{"formula": "dissociative electron attachment to gas-phase MoO₂Cl₂(AsH₃) yielding Cl⁻ and MoO₂Cl(AsH₃)", "xc": "r2SCAN-D4//ωB97X-D3(BJ)", "remark": "not checked against measurements", "Eth (thermochemical, 0 K) [eV]": 0.04}
{"formula": "zinc blende GaP", "sg": "F4̄3m, no. 216", "case": "B incorporated on the Ga sublattice (B(Ga)), neutral defects at 1e20 cm⁻³", "xc": "HSE06 (partly with r2SCAN force constants) + T-matrix and Boltzmann transport", "remark": "the same calculation in r2SCAN missed its lab check", "average phonon-defect scattering rate at 0.5 THz due to force-constant changes only [ns⁻¹]": 0.0039, "average phonon-defect scattering rate at 1 THz due to force-constant changes only [ns⁻¹]": 0.067, "average phonon-defect scattering rate at 1.5 THz due to force-constant changes only [ns⁻¹]": 0.43, "average phonon-defect scattering rate at 2 THz due to force-constant changes only [ns⁻¹]": 2.1, "average phonon-defect scattering rate at 3 THz due to force-constant changes only [ns⁻¹]": 26}